Ta7Re4B4 (1 0 1) (space group Immm, no. 71); DFT-r2SCAN; surface formation energy: 3.4 J/m²
BaY3(O2)F9 (10-10) (space group P-6m2, no. 187); r²SCAN+rVV10 (remark: perhaps lowered by a distortion); surface formation energy: 0.8 J/m²
La6In2B (1 1 0) (space group Fm-3m, no. 225); DFT-r2SCAN; surface formation energy: 0.8 J/m²
ramsdellite titanium dioxide (0 1 0) (space group Pnma, no. 62); DFT-r2SCAN; surface formation energy: 0.7 J/m² [measured: TiO2 (rutile, P42/mnm): mean surface energy 2.2 J/m² (surface enthalpy)]
Cu3NiO6 (space group Cmmm), (241) surface; DFT-r2SCAN (remark: perhaps lowered by a distortion); surface formation energy: 1.0 J/m²
Zr5IrSb3 (11-20) (space group P63/mcm, no. 193); DFT-r2SCAN; surface formation energy: 1.3 J/m²
Sc4TiO8 (space group Amm2), (010) surface; DFT-r2SCAN; surface formation energy: 1.0 J/m²
CaMnB4 (2 1 0) (space group P4/mmm, no. 123); DFT-r2SCAN; surface formation energy: 1.9 J/m²
Co3Pt (space group Pm-3m), (111) surface; DFT-r2SCAN; surface formation energy: 2.1 J/m²
Y7ZrW4N16 (0001) (space group R-3m, no. 166); DFT-r2SCAN; surface formation energy: 1.4 J/m²
PtGeSe (2 1 0) (space group P213, no. 198); r²SCAN+rVV10; surface formation energy: 1.5 J/m²
Rb6MnInO6 (1 1 -1) (space group P21, no. 4); DFT-r2SCAN (remark: may be polar); surface formation energy: 0.3 J/m²
ScAu2Sn (space group Fm-3m), (211) surface; DFT-r2SCAN; surface formation energy: 0.8 J/m²
KAu8Ga14 (space group P-3m1), (0001) surface, another cut; DFT-r2SCAN; surface formation energy: 0.5 J/m²
KNaMg2F6 (1 0 0) (space group Fm-3m, no. 225); r²SCAN+rVV10; surface formation energy: 0.7 J/m²
LaSc(BO3)2 (01-12) (space group R-3, no. 148); DFT-r2SCAN; surface formation energy: 0.8 J/m²
CuFe4AlS8 (11-20) (space group R3m, no. 160); DFT-r2SCAN; surface formation energy: 0.6 J/m²
NiAl9 (0 0 1) (space group P4/mmm, no. 123), NSP calculation; DFT-r2SCAN; surface formation energy: 1.1 J/m²
Cs2MgTiTe4 (1 1 -1) (space group C2/c, no. 15); r²SCAN+rVV10; surface formation energy: 0.3 J/m²
Cu2Al2Te3Se (2 0 -1) (space group C2, no. 5); r²SCAN+rVV10; surface formation energy: 0.6 J/m²
TlBa2NbO6 (02-21) (space group R-3, no. 148); DFT-r2SCAN; surface formation energy: 1.0 J/m²
Zn(OH)2·H2O (space group Cc), (11-1) surface; DFT-r2SCAN (remark: may be polar); surface formation energy: 0.6 J/m²
Pd5Ag3Au4 (space group Pmm2), (112) surface; DFT-r2SCAN; surface formation energy: 1.3 J/m²
AgHgInS3 (1 1 0) (space group C2221, no. 20); r²SCAN+rVV10; surface formation energy: 0.4 J/m²